DFT results

The reaction Si(nPr)Cl3 → Si(nPr)Cl2* + Cl* (Si(nPr)Cl3 = trichloro(propyl)silane) on a-HfO₂ with a surface OH coverage of 6.7 per nm² (1.19 nm² cell) was studied in r²SCAN+rVV10 (remark: this method missed its lab check on barriers; a lower path may exist; one patch of a glass that a learned potential made; other bonds change too), where its saddle-point energy relative to the isolated reactants equals -0.43 eV. Within optB88-vdW//r²SCAN+rVV10, the reaction [C8H17S]* + Hf(NMe2)4 → NMe2* + [C8H17S]Hf(NMe2)3 (Hf(NMe2)4 = tetrakis(dimethylamido)hafnium) at a full inhibitor layer of 1-octanethiol (bound by OctSH → C8H17S* + ½ H2; 5.7 per nm²) on Ru(0001) (clean surface) (1.57 nm² cell) (remark: not checked against measurements; an inhibitor lifts off the surface, over an unknown barrier; from a constrained structure, not a true saddle) is found to have a saddle-point energy relative to the isolated reactants of 8.02 eV and a barrier height measured from the adsorbed state of 8.72 eV. Within rev-vdW-DF2//r²SCAN+rVV10, the reaction [C5H5N]* + Ru(tmm)(CO)3 → [C5H5N]Ru(tmm)(CO)2* + CO (Ru(tmm)(CO)3 = tricarbonyl(trimethylenemethane)ruthenium) at a full inhibitor layer of pyridine (bound by pyridine → pyridine*; 1.9 per nm²) on model ruthenium native oxide, disordered RuO₂ on Ru(0001), OH density 3.8 per nm² (1.57 nm² cell) (remark: not checked against measurements; from a constrained structure, not a true saddle; its electronic state is in doubt; one patch of a glass that a learned potential made; other bonds change too; the reference layer relaxed to a lower form; the true top may be higher) is found to have a saddle-point energy relative to the isolated reactants of 1.91 eV and a barrier height measured from the adsorbed state of 2.82 eV. The reaction MoOCl3* + H2 → MoHOCl2* + HCl on TiN(111) with a complete layer of O on the next layer's N sites and H on every third O, carrying the product of O-H* + MoOCl₄ → O-MoOCl₃* + HCl (0.93 nm² cell) was studied in rev-vdW-DF2//r²SCAN+rVV10 (remark: not checked against measurements; the precursor's own reaction is doubtful; the reference surface relaxed to a lower form), where its saddle-point energy relative to the isolated reactants equals 0.97 eV, its reaction energy before product desorption, relative to the separated reactants equals 0.45 eV, its ΔE, separated reactants → separated products equals 0.88 eV and its desorption energy of the gaseous by-product equals 0.43 eV. Within r²SCAN+rVV10, the reaction [C2H3O2]* + HfCp2Me2 → Me* + [C2H3O2]Hf(C5H5)2Me* (HfCp2Me2 = bis(cyclopentadienyl)dimethylhafnium) at a full inhibitor layer of acetic acid (bound by AcOH → C2H3O2* + ½ H2; 6.7 per nm²) on bare Cu(111) (1.48 nm² cell) (remark: not checked against measurements) is found to have a saddle-point energy relative to the isolated reactants of 1.40 eV and a barrier height measured from the adsorbed state of 1.86 eV. Within rev-vdW-DF2//r²SCAN+rVV10, the reaction O-H* + Ru(tmm)(CO)3 → O-Ru(CO)3(tmm·H)* (Ru(tmm)(CO)3 = tricarbonyl(trimethylenemethane)ruthenium) at a full inhibitor layer of aniline (bound by aniline + OH* → C6H6N* + H2O; 4.3 per nm²) on amorphous InGaZnO4 with 6.9 OH per nm² (1.16 nm² cell) (remark: not checked against measurements; from a constrained structure, not a true saddle; one patch of a glass that a learned potential made; the slab has a lower form) is found to have a saddle-point energy relative to the isolated reactants of 3.21 eV, a barrier height measured from the adsorbed state of 3.67 eV and a ΔE‡ shift of the TS level by the inhibitor (inhibited − uninhibited, best site on each) of 2.82 eV. Within HSE06-D3(BJ)//r²SCAN+rVV10, the reaction Ru(tmm)(CO)3 → C7H5O3Ru* + H* (by C-H scission, and then H2O leaves to the gas; Ru(tmm)(CO)3 = tricarbonyl(trimethylenemethane)ruthenium) at a full inhibitor layer of butanethiol (bound by BuSH + OH* → C4H9S* + H2O; 5.7 per nm²), less one molecule per cell, on wurtzite CoO(0001) with 5.7 bridging OH per nm² (a model of cobalt's native oxide) (1.40 nm² cell) (remark: not checked against measurements; from a constrained structure, not a true saddle; the highest top is that of the by-product's leaving; the true top may be higher) is found to have a saddle-point energy relative to the isolated reactants of 3.23 eV, a barrier height measured from the adsorbed state of 3.69 eV and an energy of an earlier top, at which the bonds change (relative to the separated reactants) of 2.16 eV. Within r²SCAN+rVV10, the reaction Hf(NMe2)4 → Hf(NMe2)3* + NMe2* (Hf(NMe2)4 = tetrakis(dimethylamido)hafnium) at a full inhibitor layer of aniline (bound by aniline → C6H6N* + ½ H2; 2.7 per nm²) on W(110) (clean surface) (1.48 nm² cell) (remark: not checked against measurements; the inhibitors move aside, over an unknown barrier) is found to have a saddle-point energy relative to the isolated reactants of 0.53 eV, a barrier height measured from the adsorbed state of 1.51 eV, a ΔE‡ shift of the TS level by the inhibitor (inhibited − uninhibited, best site on each) of 4.12 eV and a reaction energy before product desorption, relative to the separated reactants of -0.54 eV. The reaction Ge-H* + MoO2Cl2 → Ge-MoO2Cl* + HCl on Si₀.₅Ge₀.₅(100) terminated with OH on the Si atom and H on the Ge atom of every dimer, on alternate sides of the row (1.22 nm² cell) was studied in rev-vdW-DF2//r²SCAN+rVV10 (remark: r2SCAN+rVV10 missed its lab check on barriers; a lower path may exist; one random arrangement of the alloy), where its saddle-point energy relative to the isolated reactants equals 0.30 eV. Within rev-vdW-DF2//r²SCAN+rVV10, the reaction [C4H12NSi]* + CoCp(CO)2 → [C4H12NSi]Co(C5H5)(CO)* + CO (CoCp(CO)2 = dicarbonyl(cyclopentadienyl)cobalt) at a full inhibitor layer of bis(dimethylamino)dimethylsilane (bound by SiMe2(NMe2)2 + H* → SiC4H12N* + C2H7N; 2.1 per nm²) on a-SiO₂ with a surface OH coverage of 4.1 per nm² (1.45 nm² cell) (remark: not checked against measurements; one patch of a glass that a learned potential made; the slab has a lower form) is found to have a saddle-point energy relative to the isolated reactants of 1.59 eV, a barrier height measured from the adsorbed state of 2.19 eV, a reaction energy before product desorption, relative to the separated reactants of 1.48 eV and a ΔE, separated reactants → separated products of 1.66 eV. Within r²SCAN+rVV10, the reaction Ru(EtCp)2 → Ru(EtCp)* + EtCp* (Ru(EtCp)2 = bis(ethylcyclopentadienyl)ruthenium) at a full inhibitor layer of (dimethylamino)trimethylsilane (bound by SiMe3(NMe2) → SiC5H14N* + ½ H2; 0.9 per nm²) on bare NiSi(010), in the setting Pnma, whose b is the shortest axis (1.13 nm² cell) (remark: not checked against measurements; from a constrained structure, not a true saddle; the slab has a lower form) is found to have a saddle-point energy relative to the isolated reactants of 0.68 eV, a barrier height measured from the adsorbed state of 1.85 eV and a ΔE‡ shift of the TS level by the inhibitor (inhibited − uninhibited, best site on each) of 2.56 eV. The reaction [C8H11O2Si]* + Mo(CO)6 → [C8H11O2Si]Mo(CO)5* + CO at a full inhibitor layer of trimethoxy(phenyl)silane (bound by SiPh(OMe)3 + H* → SiC8H11O2* + CH4O; 1.8 per nm²), less one molecule per cell, on amorphous Al2O3 with 7.2 OH per nm² (1.11 nm² cell) was studied in ωB97M-V//r²SCAN+rVV10 (remark: not checked against measurements; one patch of a glass that a learned potential made; the slab has a lower form), where its saddle-point energy relative to the isolated reactants equals 0.55 eV, its barrier height measured from the adsorbed state equals 1.41 eV, its reaction energy before product desorption, relative to the separated reactants equals -0.10 eV and its ΔE, separated reactants → separated products equals 0.10 eV. Within HSE06-D3(BJ)//r²SCAN+rVV10, the reaction Si-H* + MoOCl4 → Si-Cl* + MoHOCl3 on H-passivated Si(110) with a single H bonded to every outermost Si atom (1.25 nm² cell) (remark: r2SCAN+rVV10 missed its lab check on barriers; the path was followed in a higher electronic state) is found to have a saddle-point energy relative to the isolated reactants of 0.55 eV. Within optB88-vdW//r²SCAN+rVV10, the reaction Hf(NMe2)4 → C8H23HfN4* + H* (by C-H scission; Hf(NMe2)4 = tetrakis(dimethylamido)hafnium) at a full inhibitor layer of (dimethylamino)trimethylsilane (bound by SiMe3(NMe2) → SiC5H14N* + ½ H2; 1.9 per nm²) on Ir(111) (clean surface) (1.59 nm² cell) (remark: not checked against measurements) is found to have a saddle-point energy relative to the isolated reactants of 0.30 eV, a barrier height measured from the adsorbed state of 1.33 eV, a ΔE‡ shift of the TS level by the inhibitor (inhibited − uninhibited, best site on each) of 2.80 eV and a reaction energy before product desorption, relative to the separated reactants of -0.14 eV. The reaction N-H* + Hf(NMe2)4 → N-Hf(NMe2)3* + HNMe2 (Hf(NMe2)4 = tetrakis(dimethylamido)hafnium) at a full inhibitor layer of benzoic acid (bound by PhCOOH + NH2* → C7H5O2* + NH3; 4.3 per nm²), less one molecule per cell, on amorphous Si₃N₄ with 4.3×10¹⁴ cm⁻² NH₂ and 4.3×10¹⁴ cm⁻² NH (1.16 nm² cell) was studied in HSE06-D3(BJ)//r²SCAN+rVV10 (remark: not checked against measurements; a higher saddle may lie on the way; its edge-sharing tetrahedra may be unusually reactive; one patch of a glass that a learned potential made; the slab has a lower form), where its saddle-point energy relative to the isolated reactants equals 3.22 eV, its barrier height measured from the adsorbed state equals 4.04 eV and its ΔE‡ shift of the TS level by the inhibitor (inhibited − uninhibited, best site on each) equals 4.15 eV. The reaction Ru(tmm)(CO)3 → RuC7H6O3* (in which the surface's O-H bond parts; Ru(tmm)(CO)3 = tricarbonyl(trimethylenemethane)ruthenium) at a full inhibitor layer of (dimethylamino)trimethylsilane (bound by SiMe3(NMe2) + H* → SiC3H9* + C2H7N; 2.8 per nm²) on OH-terminated wurtzite ZnO(0001) with a bridging hydroxyl density of 5.6 nm⁻² (1.44 nm² cell) was studied in HSE06-D3(BJ)//r²SCAN+rVV10 (remark: not checked against measurements; the polar slab has an unscreened field), where its saddle-point energy relative to the isolated reactants equals 1.44 eV, its barrier height measured from the adsorbed state equals 1.85 eV and its reaction energy before product desorption, relative to the separated reactants equals 0.98 eV. The reaction HfCl4 → HfCl3* + Cl* at a full inhibitor layer of (dimethylamino)trimethylsilane (bound by SiMe3(NMe2) → SiC5H14N* + ½ H2; 2.0 per nm²) on Rh(111) (clean surface) (0.99 nm² cell) was studied in optB88-vdW//r²SCAN+rVV10 (remark: not checked against measurements; from a constrained structure, not a true saddle; its electronic state is in doubt; r2SCAN+rVV10's magnetism here may be an artefact; the inhibitors move aside, over an unknown barrier; the top may be a constrained point on the way into the layer), where its saddle-point energy relative to the isolated reactants equals -0.06 eV and its ΔE‡ shift of the TS level by the inhibitor (inhibited − uninhibited, best site on each) equals 1.84 eV. The reaction O-H* + HfCl4 → O-HfCl3* + HCl at a full inhibitor layer of (dimethylamino)trimethylsilane (bound by SiMe3(NMe2) + H* → SiC3H9* + C2H7N; 2.3 per nm²), less one molecule per cell, on rutile SnO₂(110) bearing 4.7 on-top (terminal) OH and 4.7 bridging OH per square nanometre (1.29 nm² cell) was studied in rev-vdW-DF2//r²SCAN+rVV10 (remark: not checked against measurements; an unconfirmed saddle; sensitive to the slab's thickness), where its saddle-point energy relative to the isolated reactants equals -0.66 eV, its barrier height measured from the adsorbed state equals 0.71 eV and its ΔE‡ shift of the TS level by the inhibitor (inhibited − uninhibited, best site on each) equals 0.02 eV. The reaction AlCl3 → AlCl2* + Cl* at a full inhibitor layer of butanethiol (bound by BuSH → C4H9S* + ½ H2; 5.9 per nm²), less one molecule per cell, on Mo(110) (clean surface) (1.54 nm² cell) was studied in r²SCAN+rVV10 (remark: not checked against measurements; the top may be a constrained point on the way into the layer), where its saddle-point energy relative to the isolated reactants equals 0.15 eV and its ΔE‡ shift of the TS level by the inhibitor (inhibited − uninhibited, best site on each) equals 2.85 eV.